Simulation summary

DFT (r2SCAN) run on chalcopyrite CuAlSe2 (I-42d) finished: largest longitudinal component of the piezoelectric stress tensor in any direction = 0.05 C m⁻², maximum d33 over all directions = 0.6 pC/N, maximum shear piezoelectric coefficient d = 1.3 pC/N, hydrostatic d coefficient magnitude = 0.0 pC/N, highest longitudinal piezoelectric coefficient g = 7.9 mV m/N, highest thickness coupling coefficient k_t² = 0.0 %
DFT (r2SCAN) run on NaLaC₂O₆ (#26) finished: largest longitudinal component of the piezoelectric stress tensor in any direction = 0.12 C m⁻², maximum d33 over all directions = 1.5 pC/N, maximum shear piezoelectric coefficient d = 3.0 pC/N, hydrostatic d coefficient magnitude = 0.2 pC/N, highest longitudinal piezoelectric coefficient g = 21.7 mV m/N, highest thickness coupling coefficient k_t² = 0.1 %
DFT (r2SCAN) run on CaScAlSiO6 (C2) finished: largest longitudinal component of the piezoelectric stress tensor in any direction = 0.22 C m⁻², maximum d33 over all directions = 1.6 pC/N, maximum shear piezoelectric coefficient d = 3.0 pC/N, hydrostatic d coefficient magnitude = 0.5 pC/N, highest longitudinal piezoelectric coefficient g = 17.7 mV m/N, highest thickness coupling coefficient k_t² = 0.3 %
r2SCAN+U and HSE06 run on MnFeP₂O₈ (#31) finished: largest longitudinal component of the piezoelectric stress tensor in any direction = 0.46 C m⁻², maximum d33 over all directions = 3.0 pC/N, maximum shear piezoelectric coefficient d = 1.9 pC/N, hydrostatic d coefficient magnitude = 11.2 pC/N, highest longitudinal piezoelectric coefficient g = 34.4 mV m/N, highest thickness coupling coefficient k_t² = 2.5 %